| Compound | System | Functional | Remark | r_max(Ta–I), adsorbate-internal bonds [Å] |
|---|---|---|---|---|
| TaI5 on Si-terminated TaSi2(10-12) with 3.9 preadsorbed N(CH3)2 per nm² | 1.53 nm² cell | rev-vdW-DF2 | an adsorbed state may be short-lived; it may split as it lands | 2.74 |